PtFe (Pm-3m, #221)
functional: LDA
remark: not the ground state
volumetric mass density: 15.74 g/cm^3
nearest-neighbor distance averaged over all atoms: 2.581 angstrom
cell length a: 2.980 angstrom
avg. NN distance at the Pt site (8 neighbors): 2.581 angstrom
lab value: PtFe (tetraferroplatinum, P4/mmm): density = 15.07 g/cm³

PbMgSSe (P4/mmm, #123)
functional: r2SCAN
volumetric mass density: 5.827 g/cm^3
nearest-neighbor distance averaged over all atoms: 2.854 angstrom
cell length a: 4.135 angstrom
unit cell dimension c: 5.708 angstrom
avg. NN distance at the Mg site (6 neighbors): 2.901 angstrom

HfTaNbN3 (I4mm)
functional: PBE
volumetric mass density: 12.27 g/cm^3
nearest-neighbor distance averaged over all atoms: 2.187 angstrom
cell length a: 3.148 angstrom
unit cell dimension c: 13.50 angstrom
avg. NN distance at the Ta site (6 neighbors): 2.245 angstrom

CaAl2ZrO6 (Imm2)
functional: PBEsol
volumetric mass density: 4.711 g/cm^3
nearest-neighbor distance averaged over all atoms: 1.936 angstrom
cell length a: 5.202 angstrom
unit-cell parameter b: 7.399 angstrom
unit cell dimension c: 5.151 angstrom
avg. NN distance at the Ca site (5 neighbors): 2.338 angstrom

KLaZr2O6 (P4/mmm, #123)
functional: PBEsol
volumetric mass density: 5.446 g/cm^3
nearest-neighbor distance averaged over all atoms: 2.217 angstrom
cell length a: 4.093 angstrom
unit cell dimension c: 8.306 angstrom
avg. NN distance at the La site (12 neighbors): 2.773 angstrom

AlCoNi (P3m1, #156)
functional: PBE
volumetric mass density: 6.787 g/cm^3
nearest-neighbor distance averaged over all atoms: 2.437 angstrom
cell length a: 3.988 angstrom
unit cell dimension c: 2.569 angstrom
avg. NN distance at the Al site (8 neighbors): 2.475 angstrom

ZrSeTe (P63mc)
functional: PBE+D3(BJ)
volumetric mass density: 6.118 g/cm^3
nearest-neighbor distance averaged over all atoms: 2.764 angstrom
cell length a: 3.765 angstrom
unit cell dimension c: 13.16 angstrom
avg. NN distance at the Zr site (6 neighbors): 2.805 angstrom

Sn2SbIn (Fm-3m, #225)
functional: PBE
volumetric mass density: 7.005 g/cm^3
nearest-neighbor distance averaged over all atoms: 3.317 angstrom
cell length a: 7.660 angstrom
avg. NN distance at the Sb site (8 neighbors): 3.317 angstrom

L12 MnZn3, magnetic moments reversed on every other (001) plane
functional: PBE
volumetric mass density: 7.549 g/cm^3
nearest-neighbor distance averaged over all atoms: 2.668 angstrom

B20 cobalt monosilicide, (001) biaxial strain, ε = -2%
functional: PBEsol
volumetric mass density: 7.013 g/cm^3
nearest-neighbor distance averaged over all atoms: 2.273 angstrom
shortest bond length from Co to its first coordination sphere: 2.273 angstrom
largest Co–ligand distance in the first coordination shell: 2.712 angstrom
out-of-plane strain normal to (001): 1.696 %
lab value: unstrained CoSi (P213): density = 6.582 g/cm³ (X-ray)

BaSrHfPbO6 (Pmm2, #25)
functional: PBE
volumetric mass density: 7.721 g/cm^3
nearest-neighbor distance averaged over all atoms: 2.239 angstrom
cell length a: 5.965 angstrom
unit-cell parameter b: 5.996 angstrom
unit cell dimension c: 4.249 angstrom
avg. NN distance at the Pb site (5 neighbors): 2.152 angstrom

HfAg3 (Pm-3m, #221)
functional: PBE
volumetric mass density: 10.93 g/cm^3
nearest-neighbor distance averaged over all atoms: 2.999 angstrom
cell length a: 4.241 angstrom
avg. NN distance at the Ag site (12 neighbors): 2.999 angstrom

TiCrN2 (P-6m2, #187)
functional: PBEsol
volumetric mass density: 5.275 g/cm^3
nearest-neighbor distance averaged over all atoms: 1.943 angstrom
cell length a: 3.366 angstrom
unit cell dimension c: 4.103 angstrom
avg. NN distance at the Cr site (4 neighbors): 1.970 angstrom

BaTiO3 (BTO) (P63/mmc, #194)
functional: r2SCAN
volumetric mass density: 5.270 g/cm^3
nearest-neighbor distance averaged over all atoms: 2.154 angstrom
cell length a: 5.788 angstrom
unit cell dimension c: 5.065 angstrom
avg. NN distance at the O site (2 neighbors): 1.968 angstrom
lab value: BaTiO3 (P4mm): density = 6.01 g/cm³ (ceramic, sintered, made by direct writing, near full density)

LiAlO2 (P63/mmc)
functional: PBE
volumetric mass density: 2.734 g/cm^3
nearest-neighbor distance averaged over all atoms: 1.806 angstrom
cell length a: 2.899 angstrom
unit cell dimension c: 11.00 angstrom
avg. NN distance at the Li site (2 neighbors): 1.760 angstrom
lab value: LiAlO2 (γ, P41212): density = 2.605 g/cm³

GaHg (P213, #198), ε_[001] = -2%, uniaxial
functional: PBE
volumetric mass density: 9.630 g/cm^3
nearest-neighbor distance averaged over all atoms: 2.949 angstrom
shortest bond length from Ga to its first coordination sphere: 2.949 angstrom
largest Ga–ligand distance in the first coordination shell: 3.683 angstrom
average transverse strain: 1.125 %

NaLiCu2S2 (Immm, #71)
functional: PBEsol
volumetric mass density: 2.776 g/cm^3
nearest-neighbor distance averaged over all atoms: 2.269 angstrom
cell length a: 5.264 angstrom
unit-cell parameter b: 9.796 angstrom
unit cell dimension c: 10.26 angstrom
first-shell ⟨d⟩ at the S site: 2.347 angstrom

WMoC2 (Pmm2)
functional: PBEsol
volumetric mass density: 12.30 g/cm^3
nearest-neighbor distance averaged over all atoms: 2.185 angstrom
cell length a: 2.820 angstrom
unit-cell parameter b: 2.898 angstrom
unit cell dimension c: 5.017 angstrom
avg. NN distance at the Mo site (6 neighbors): 2.190 angstrom

YScSi2O7 (C2)
functional: PBEsol
volumetric mass density: 3.770 g/cm^3
nearest-neighbor distance averaged over all atoms: 1.728 angstrom
cell length a: 6.687 angstrom
unit cell dimension c: 4.688 angstrom
β (conventional cell): 101.6 degrees

ordered Rb0.5Li1.5O (P-3m1, #164)
functional: PBE
volumetric mass density: 1.826 g/cm^3
nearest-neighbor distance averaged over all atoms: 2.046 angstrom
cell length a: 5.290 angstrom
unit cell dimension c: 5.190 angstrom
avg. NN distance at the Li site (2 neighbors): 1.753 angstrom

ilmenite cadmium metastannate
functional: PBE
volumetric mass density: 6.810 g/cm^3
nearest-neighbor distance averaged over all atoms: 2.119 angstrom
cell length a: 5.556 angstrom
unit cell dimension c: 15.28 angstrom
smallest separation between any tin atom and another atom: 2.083 angstrom
lab value: a = 5.453, c = 14.96 Å (ilmenite, 298 K); CdSnO3 (perovskite type, Pnma): density = 7.615 g/cm³ (X-ray cell volume)

Pb3HfNb2O9 (Cmmm, #65)
functional: LDA
volumetric mass density: 9.533 g/cm^3
nearest-neighbor distance averaged over all atoms: 2.167 angstrom
cell length a: 5.722 angstrom
unit-cell parameter b: 17.06 angstrom
unit cell dimension c: 4.032 angstrom
avg. NN distance at the Nb site (6 neighbors): 2.006 angstrom

GeGaSb3Te7 (P3m1)
functional: rev-vdW-DF2
volumetric mass density: 6.375 g/cm^3
nearest-neighbor distance averaged over all atoms: 2.974 angstrom
cell length a: 4.245 angstrom
unit cell dimension c: 23.38 angstrom
avg. NN distance at the Ga site (6 neighbors): 2.933 angstrom

MgAgAuSn (F-43m, #216)
functional: PBEsol
volumetric mass density: 9.800 g/cm^3
nearest-neighbor distance averaged over all atoms: 2.910 angstrom
cell length a: 6.721 angstrom
avg. NN distance at the Au site (8 neighbors): 2.910 angstrom

Zr4Fe6AlSb (P-3m1, #164), magnetic moments reversed on every other (0001) plane
functional: PBEsol
volumetric mass density: 7.860 g/cm^3
nearest-neighbor distance averaged over all atoms: 2.581 angstrom

B2 ruthenium aluminide, (001) biaxial strain, ε = -1.2%
functional: r2SCAN
volumetric mass density: 8.126 g/cm^3
nearest-neighbor distance averaged over all atoms: 2.571 angstrom
shortest bond length from Ru to its first coordination sphere: 2.571 angstrom
largest Ru–ligand distance in the first coordination shell: 2.571 angstrom
out-of-plane strain normal to (001): 1.096 %
lab value: unstrained RuAl (CsCl type (B2), Pm-3m): density = 7.87 g/cm³ (theoretical density)

LiZn (Cmmm, #65)
functional: PBEsol
volumetric mass density: 4.145 g/cm^3
nearest-neighbor distance averaged over all atoms: 2.664 angstrom

Hf2ZrGeO8 (P2, #3)
functional: r2SCAN
volumetric mass density: 6.863 g/cm^3
nearest-neighbor distance averaged over all atoms: 1.971 angstrom
cell length a: 5.515 angstrom
unit-cell parameter b: 5.525 angstrom
unit cell dimension c: 5.836 angstrom
β (conventional cell): 118.0 degrees

Ti2CoSi (F-43m, #216)
functional: PBE
volumetric mass density: 5.563 g/cm^3
nearest-neighbor distance averaged over all atoms: 2.607 angstrom
cell length a: 6.020 angstrom
avg. NN distance at the Ti site (8 neighbors): 2.607 angstrom

WGe2SiO8 (Cmm2, #35)
functional: LDA
volumetric mass density: 7.147 g/cm^3
nearest-neighbor distance averaged over all atoms: 1.834 angstrom
cell length a: 6.123 angstrom
unit-cell parameter b: 6.211 angstrom
unit cell dimension c: 5.928 angstrom
avg. NN distance at the W site (6 neighbors): 1.952 angstrom

NbC (niobium monocarbide) (P63/mmc, #194)
functional: PBEsol
volumetric mass density: 7.936 g/cm^3
nearest-neighbor distance averaged over all atoms: 2.224 angstrom
cell length a: 3.094 angstrom
unit cell dimension c: 5.296 angstrom
smallest separation between any niobium atom and another atom: 2.224 angstrom
lab value: NbC (cubic, Fm-3m): density = 7.82 g/cm³ (theoretical (fully dense))

TiTaO4 (Cmc21, #36), P = 5 GPa
functional: PBEsol
volumetric mass density: 7.202 g/cm^3
nearest-neighbor distance averaged over all atoms: 1.942 angstrom
avg. NN distance at the Ti site (7 neighbors): 2.120 angstrom